formula, system, functional, remark, result
Si(100)-(2×1):F with one F per dimer atom, "etch step (*Si)2(*SiF)Si• + NF3(g) → (*Si)2(*SiF)SiF + NF2(g) (the dangling bond taking F from NF3), 1.18 nm² cell", transition-state theory on HSE06-D3(BJ)//r2SCAN+rVV10, this method missed its lab check on barriers; semilocal DFT tends to lower or remove radicals' barriers, log₁₀ of the barrier-crossing rate (s⁻¹ per free site) from the gas phase at 25 °C and 1 Torr -0.6; log₁₀ of the barrier-crossing rate (s⁻¹ per free site) from the gas phase at 250 °C and 1 Torr 1.0; log₁₀ of the barrier-crossing rate (s⁻¹ per free site) from the gas phase at 600 °C and 1 Torr 2.0; common logarithm of the rate coefficient in s⁻¹ for crossing the barrier from the adsorbed state at 25 °C 8.4
hydroxylated (101) face of α-cristobalite (SiO₂) bearing 4.9 Q³ silanols per nm², "etch step (*O)3SiF + COF2(g) → (*O)2SiF2 + *OCOF (COF2 breaking the Si-O back bond), 1.63 nm² cell", transition-state theory on RPBE//r2SCAN+rVV10, r2SCAN+rVV10 missed its lab check on barriers, log₁₀ of the barrier-crossing rate (s⁻¹ per free site) from the gas phase at 25 °C and 1 Torr -36.5; log₁₀ of the barrier-crossing rate (s⁻¹ per free site) from the gas phase at 250 °C and 1 Torr -20.5; log₁₀ of the barrier-crossing rate (s⁻¹ per free site) from the gas phase at 600 °C and 1 Torr -11.8